First-principles data

Calculations on La₃RuN₅ (space group P4/ncc) with r²SCAN+rVV10 yield a density of 7.03 g/cm^3, an E_compound − E_competing phases of 74 meV per atom and a DOS(EF) of 0.05 per eV per atom.

With r2SCAN, we obtain for In₄S₃ (space group Pnma) a density of 4.60 g/cm^3, an E_compound − E_competing phases of 38 meV per atom and a cohesive energy of 3.20 eV per atom.

With r²SCANh, we obtain for Ga₂Al₃P₃Se₃ (space group Pmc2₁) a total magnetic moment per atom of 0.00 μB per atom.

With HSE06, we obtain for ScOBr (space group Pmmn) a calculated minimum vertical gap between the valence and conduction bands of 4.89 eV and a calculated band gap including spin-orbit coupling of 4.79 eV.

Calculations on Si₃As₄O₁₂ (space group C2) with r²SCAN+rVV10 yield a ΔEf of -2.07 eV per atom.

Calculations on a (100)-oriented surface of LiSi₃B₂ (space group Cm) with r2SCAN yield a surface energy of 0.73 J/m².

With r2SCAN, we obtain for ZrV2O7 (space group R-3) a ΔEf of -2.89 eV per atom.

With AMSET (on r²SCAN's bands), we obtain for Cd₄SeS₃ (space group Pmn2₁) an electron mobility in the photodiode of 289.6 cm2/V·s and a hole drift mobility in the photodiode of 13.8 cm2/V·s.